First-principles data

r²SCAN+rVV10 shifted to the HSE06 gap run on KBa2NpS5 [Immm, orthorhombic] finished: n∞ = 2.33, high-frequency dielectric constant ε∞ = 5.44, real refractive index (589 nm) = 2.56, long-wavelength birefringence = 0.123, birefringence (λ = 589 nm) = 0.492, direct-transition absorption onset at α = 1 × 10⁴ cm⁻¹ = 1.68 eV
r2SCAN meta-GGA run on LaYAgGa [F-43m, cubic] finished: average Bader charge of La = 1.30 e, average Bader charge of Y = 1.56 e, average Bader charge of Ag = -1.24 e, average Bader charge of Ga = -1.61 e
r2SCAN meta-GGA run on Sc6C2PSe3 [C2/m, monoclinic] finished: Vzz(C) = -0.39 ×10²¹ V/m², ηQ(C) = 0.10, Vzz(P) = -0.41 ×10²¹ V/m², ηQ(P) = 0.54
r²SCAN+U shifted to the HSE06 gap run on Ga2V3O8 [C2/c, monoclinic] finished: n∞ = 2.18, high-frequency dielectric constant ε∞ = 4.75, real refractive index (589 nm) = 2.35, long-wavelength birefringence = 0.153, birefringence (λ = 589 nm) = 0.436, direct-transition absorption onset at α = 1 × 10⁴ cm⁻¹ = 2.00 eV